a 5-layer stack of BN in Ab Ca Bc Ab Ba stacking, sites lettered from the bottom, anions in capitals
functional: rev-vdW-DF2
remark: not checked against measurements
valence band edge referenced to the upper vacuum level: -6.040 eV
E_CBM w.r.t. the vacuum above the top surface: -2.021 eV

InGaZnO4 quenched into the amorphous state at 270 K ps⁻¹, Zn atom (with a share of the trapped electrons; neighbours O at 2.13, 2.15, 2.17 and 2.18 Å; nearest metal In at 2.64 Å; 2.59 Å from the defect) at interstitial H (charge -1; as a hydroxyl; nearest metals Ga at 2.5 Å, Ga at 2.6 Å, Zn at 2.6 Å, Ga at 2.8 Å and Zn at 2.9 Å)
functional: LAK on r2SCAN geometries
remark: such values missed their lab check; a learned potential made the glass; it may ionize in a larger cell; metals trap two of the electrons, and in HSE06 such forms are almost never as stable as charge +1
C_Q(⁶⁷Zn): 17.0 MHz
electric field gradient asymmetry parameter: 0.60